Calculated properties

Within ωB97X-D3(BJ), gaseous Zr(OMe)3⁻ (singlet, anion of: trimethoxozirconium) is found to have a Hirshfeld partial charge on zirconium of 0.09 e and a Hirshfeld charge summed over the atoms of a single methoxo ligand of -0.36 e. a Si dangling bond (backed by two Ge and one O) with added F near the interface of HfO2/SiO2 on Si0.75Ge0.25(001) strained to Si (0.4 Å inside Si0.75Ge0.25 from its lower (001) interface with SiO2 (interface 4)) was studied in HSE06 (remark: one site in one model; the site was built around H, so may be tight; a lower structure may be missing; not checked against measurements), where its binding energy (positive if bound) relative to interstitial F 6.5 Å into the Si0.75Ge0.25 (Fermi level at the VBM of Si0.75Ge0.25) equals 3.18 eV, its binding energy (positive if bound) relative to interstitial F 6.5 Å into the Si0.75Ge0.25 (Fermi level at mid-gap of Si0.75Ge0.25) equals 3.64 eV and its binding energy (positive if bound) relative to interstitial F 6.5 Å into the Si0.75Ge0.25 (Fermi level at the CBM of Si0.75Ge0.25) equals 3.31 eV.